| formula | case | functional | shortest Co-N distance to the leaving ligand in the reactant [Å] | largest Co-N separation between the centre and the leaving ligand in the reactant [Å] | total Wiberg-Mayer bond order to the dissociating ligand | total Bader charge of the departing ligand in the reactant complex [e] | De (frozen fragment geometries) [kJ mol⁻¹] |
|---|---|---|---|---|---|---|---|
| gas-phase reaction Co(iPr-amd)3 → Co(iPr-amd)2 + iPr-amd | iPr-amd: N,N'-diisopropylacetamidinato | PBE0-D3(BJ) | 1.933 | 1.992 | 0.86 | -0.44 | 286 |